Computed values

- one adsorbed Cu atom at an A-type step (square microfacet) of Cu(111) with an alternating Cu–In step edge: transition-state theory on PBEsol with r2SCAN+rVV10's prefactor (remark: the same calculation in r2SCAN+rVV10 missed its lab check on barriers; the adatom is metastable, as it's lower once it enters or rearranges the surface; the added element's arrangement is assumed) rate per path of descending the step by a hop (25 °C) 220 s⁻¹, rate per path of descending the step by a hop (100 °C) 28000 s⁻¹, rate per path of descending the step by a hop (250 °C) 6.8e+06 s⁻¹, rate per path of descending the step by a hop (400 °C) 1.4e+08 s⁻¹